| crystal | case | theory | remark | result |
|---|---|---|---|---|
| bare Cu(111) | Si atom (in Br3Si; bonded to 3 Br, and to 3 Cu of the surface) of reacted SiBr4 (split into Br3Si (on Cu) and Br (on Cu)), coverage 1.14 per nm² | RPBE ΔSCF on r2SCAN+rVV10 geometries | its lab check passed, but had no case like this; other products may be lower | Si 2p3/2 binding energy (referenced to the Fermi level, calibrated to one measured line) 101.27 eV |
| clean (0001) surface of β-Si₃N₄ | surface Si atom (bonded to 3 N, and to Cl of the adsorbate; 0.3 Å below the adsorbate-free surface's top heavy atom; one of 3 alike) beside intact adsorbed ZrCl4, at a coverage of 0.67/nm² | PBEsol ΔSCF on r2SCAN+rVV10 geometries | its lab check passed, but had no case like this; the surface is metastable, as it has a lower form | BE(Si 2p3/2) relative to E_vac of the surface prior to adsorption (single-line experimental calibration) 107.45 eV; silicon 2p3/2 core-electron binding energy shift (ΔCEBE) from the same level in the substrate 0.72 eV |
| bare RuAl(110) surface | Si atom (in CH3Si; bonded to C, and to 2 Ru and Al of the surface) of reacted SiMeCl3 (split into CH3Si (on Al and Ru) and 3 × Cl (on Al and Ru)), at a coverage of 1.00/nm² | PBEsol ΔSCF on r2SCAN+rVV10 geometries | its lab check passed, but had no case like this; other products may be lower | Si 2p3/2 binding energy (referenced to the Fermi level, calibrated to one measured line) 99.60 eV |
| adsorbate-free Ir(111) | Si atom (in Cl3Si; bonded to 3 Cl, and to Ir of the surface) of reacted Si2Cl6 (split into Cl2Si (on Ir), Cl3Si (on Ir) and Cl (on Ir)), at a coverage of 0.98/nm² | RPBE ΔSCF on r2SCAN+rVV10 geometries | its lab check passed, but had no case like this; other products may be lower | Si 2p3/2 binding energy (referenced to the Fermi level, calibrated to one measured line) 101.30 eV |
| adsorbate-free (111) surface of CoSi₂ with Si/Co/Si as its top three atomic layers | surface Si atom (bonded to 3 Co and 3 Si, and to Cl of the adsorbate; 0.1 Å below the adsorbate-free surface's top heavy atom) beside reacted AlMe2Cl (split into CH3AlCl (on Co and Si) and CH3 (on Si)), at a coverage of 0.91/nm² | r2SCAN ΔSCF on r2SCAN+rVV10 geometries | its lab check passed, but had no case like this; other products may be lower | Si 2p3/2 binding energy (referenced to the Fermi level, calibrated to one measured line) 99.49 eV; silicon 2p3/2 core-electron binding energy shift (ΔCEBE) from the same level in the substrate 0.10 eV; initial-state contribution to the substrate-referenced silicon 2p3/2 binding-energy shift 0.25 eV; ΔBE_final(Si 2p3/2) vs. substrate peak -0.15 eV |
| bare NiSi(010), in the setting Pnma, whose b is the shortest axis | surface Si atom (bonded to 2 Ni, and to O and N of the adsorbate; 0.3 Å above the adsorbate-free surface's top heavy atom) beside reacted NO (split into N (on Ni and Si) and O (on Si)), coverage 0.89 per nm² | RPBE ΔSCF on r2SCAN+rVV10 geometries | its lab check passed, but had no case like this; the thin slab distorts; the surface is metastable, as it has a lower form; other products may be lower | Si 2p3/2 binding energy (referenced to the Fermi level, calibrated to one measured line) 100.40 eV; silicon 2p3/2 core-electron binding energy shift (ΔCEBE) from the same level in the substrate 0.72 eV |
| bare anatase TiO2(101) | Si atom (in C3H9Si; bonded to 3 C, and to O of the surface) of the adsorbed product of the step SiMe3(NMe2) → SiMe3* + NMe2*, coverage 0.86 per nm² | PBEsol ΔSCF on r2SCAN+rVV10 geometries | its lab check passed, but had no case like this; the product may have lower forms | BE(Si 2p3/2) relative to E_vac of the surface prior to adsorption (single-line experimental calibration) 106.23 eV |
| NH₂-terminated α-cristobalite SiO₂(101) (4.9 NH₂/nm²) | - | PBEsol ΔSCF on r2SCAN+rVV10 geometries | its lab check passed, but had no case like this; one of several forms of this termination; the surface is metastable, as it has a lower form | vacuum-referenced Si 2p3/2 XPS binding energy of the interior component at a depth of roughly 4 Å (calibrated to a single measured peak) 106.80 eV; vacuum-referenced O 1s XPS binding energy of the interior component at a depth of roughly 4 Å (calibrated to a single measured peak) 536.35 eV |
| hydroxylated monoclinic HfO₂(1̄11) surface (2.3 terminal OH/nm², 2.3 bridging OH/nm²) | Si atom (bonded to N and 3 C) of intact adsorbed trimethyl(pyrrolidino)silane, at a coverage of 0.76/nm² | PBEsol ΔSCF on r2SCAN+rVV10 geometries | its lab check passed, but had no case like this | BE(Si 2p3/2) relative to E_vac of the surface prior to adsorption (single-line experimental calibration) 105.87 eV |
| amorphous Al2O3 with 7.2 OH per nm² | Si atom (bonded to 3 Cl and Si) of intact adsorbed Si2Cl6, coverage 0.90 per nm² | PBEsol ΔSCF on r2SCAN+rVV10 geometries | its lab check passed, but had no case like this; one small patch, and a learned potential made the glass; the surface is metastable, as it has a lower form; a bond of the surface opens | BE(Si 2p3/2) relative to E_vac of the surface prior to adsorption (single-line experimental calibration) 107.43 eV |
| gaseous dimethoxydimethylsilane (SiMe2(OMe)2) | Si atom (bonded to 2 O and 2 C), gas phase, single molecule | RPBE ΔSCF on r2SCAN+rVV10 geometries | - | Si 2p3/2 binding energy (referenced to the vacuum level, calibrated to one measured line) 106.70 eV; Si 2p3/2 XPS peak shift in binding energy, referenced to Si with 4 bonded H neighbours in SiH₄ vapour -0.40 eV |
| H–Si(111) (one Si–H bond per top-layer atom) | surface Si atom (bonded to H and 3 Si; 1.0 Å below the adsorbate-free surface's top heavy atom) beside reacted H2O2 (split into 2 × OH (on Si)), at a coverage of 0.87/nm² | r2SCAN ΔSCF on r2SCAN+rVV10 geometries | other products may be lower | BE(Si 2p3/2) relative to E_vac of the surface prior to adsorption (single-line experimental calibration) 104.06 eV; silicon 2p3/2 core-electron binding energy shift (ΔCEBE) from the same level in the substrate 0.06 eV; initial-state contribution to the substrate-referenced silicon 2p3/2 binding-energy shift -0.15 eV; ΔBE_final(Si 2p3/2) vs. substrate peak 0.21 eV |
| amorphous InGaZnO₄ with 6.9 OH groups/nm² | Si atom (in SiH2; bonded to 2 H, and to 2 O of the surface) of the adsorbed product of the step O-H* + O-SiH3* → (O)2SiH2* + H2 (earlier: SiH3(NiPr2) binds at O-H and loses NiPr2 as HNiPr2), at a coverage of 0.86/nm² | PBEsol ΔSCF on r2SCAN+rVV10 geometries | its lab check passed, but had no case like this; one small patch, and a learned potential made the glass; the surface is metastable, as it has a lower form; the product may have lower forms | BE(Si 2p3/2) relative to E_vac of the surface prior to adsorption (single-line experimental calibration) 105.90 eV |
| clean C54-TiSi₂(001) slab | surface Si atom (bonded to 2 Si and 4 Ti, and to Si of the adsorbate; 0.1 Å above the adsorbate-free surface's top heavy atom) beside intact adsorbed Si2Cl6, at a coverage of 0.64/nm² | PBEsol ΔSCF on r2SCAN+rVV10 geometries | its lab check passed, but had no case like this; the thin slab distorts; the surface is metastable, as it has a lower form; partly dissociated, with a bond stretched by over 18%; at best metastable, as a reacted form is lower; a bond of the surface opens | Si 2p3/2 binding energy (referenced to the Fermi level, calibrated to one measured line) 99.60 eV; silicon 2p3/2 core-electron binding energy shift (ΔCEBE) from the same level in the substrate 0.45 eV |
| 4H-SiC(0001) with a full monolayer of hydrogen atop the surface silicon atoms | surface Si atom (bonded to 3 C, and to O of the adsorbate; level with the adsorbate-free surface's top heavy atom) beside reacted atomic O (turned into OH (with H from the slab, on Si)), at a coverage of 1.02/nm² | HSE06 ΔSCF on r2SCAN+rVV10 geometries | other products may be lower | BE(Si 2p3/2) relative to E_vac of the surface prior to adsorption (single-line experimental calibration) 106.03 eV; silicon 2p3/2 core-electron binding energy shift (ΔCEBE) from the same level in the substrate 0.39 eV |
| adsorbate-free Rh(111) | Si atom (in ClSi; bonded to Cl, and to 3 Rh of the surface) of reacted SiCl2 (split into ClSi (on Rh) and Cl (on Rh)), at a coverage of 1.01/nm² | r2SCAN ΔSCF on r2SCAN+rVV10 geometries | its lab check passed, but had no case like this; other products may be lower | Si 2p3/2 binding energy (referenced to the Fermi level, calibrated to one measured line) 99.59 eV |
| bare TiN(100) | Si atom (bonded to 3 C and Cl) of intact adsorbed SiMe3Cl, coverage 0.86 per nm² | RPBE ΔSCF on r2SCAN+rVV10 geometries | its lab check passed, but had no case like this; at best metastable, as a reacted form is lower; the hole is probably overscreened in this small cell | Si 2p3/2 binding energy (referenced to the Fermi level, calibrated to one measured line) 102.49 eV |
| gaseous bis(diethylamino)silane (SiH2(NEt2)2) | Si atom (bonded to 2 H and 2 N), gas phase, single molecule | PBEsol ΔSCF on r2SCAN+rVV10 geometries | - | Si 2p3/2 binding energy (referenced to the vacuum level, calibrated to one measured line) 106.06 eV; Si 2p3/2 XPS peak shift in binding energy, referenced to Si with 4 bonded H neighbours in SiH₄ vapour -1.04 eV |
| bare Co(0001) | Si atom (in C6H18N3Si; bonded to 3 N, and to 3 Co of the surface) of reacted SiH(NMe2)3 (split into C6H18N3Si (on Co) and H (on Co)), coverage 1.19 per nm² | PBEsol ΔSCF on r2SCAN+rVV10 geometries | its lab check passed, but had no case like this; other products may be lower | Si 2p3/2 binding energy (referenced to the Fermi level, calibrated to one measured line) 100.64 eV |
| bare monoclinic ZrO2(-111) | Si atom (in SiH3; bonded to 3 H, and to 2 Zr of the surface) of reacted Si2H6 (split into SiH3 (on O) and SiH3 (on Zr)), coverage 0.75 per nm² | r2SCAN ΔSCF on r2SCAN+rVV10 geometries | its lab check passed, but had no case like this; other products may be lower | BE(Si 2p3/2) relative to E_vac of the surface prior to adsorption (single-line experimental calibration) 104.19 eV |
| bare bixbyite In2O3(111) | Si atom (in C3H9Si; bonded to 3 C, and to O of the surface) of reacted SiMe3Cl (split into C3H9Si (on O) and Cl (on In)), coverage 0.56 per nm² | HSE06 ΔSCF on r2SCAN+rVV10 geometries | its lab check passed, but had no case like this; other products may be lower | BE(Si 2p3/2) relative to E_vac of the surface prior to adsorption (single-line experimental calibration) 105.50 eV |
| adsorbate-free W(110) | Si atom (in C3H9Si; bonded to 3 C, and to 3 W of the surface) of the adsorbed product of the step SiMe3(NMe2) → SiMe3* + NMe2*, at a coverage of 0.88/nm² | r2SCAN ΔSCF on r2SCAN+rVV10 geometries | its lab check passed, but had no case like this; the product may have lower forms | Si 2p3/2 binding energy (referenced to the Fermi level, calibrated to one measured line) 99.91 eV |
| adsorbate-free Al(111) | Si atom (in C3H9Si; bonded to 3 C, and to Al of the surface) of the adsorbed product of the step SiMe3(NMe2) → SiMe3* + NMe2*, at a coverage of 0.91/nm² | RPBE ΔSCF on r2SCAN+rVV10 geometries | its lab check passed, but had no case like this; the product may have lower forms | Si 2p3/2 binding energy (referenced to the Fermi level, calibrated to one measured line) 99.34 eV |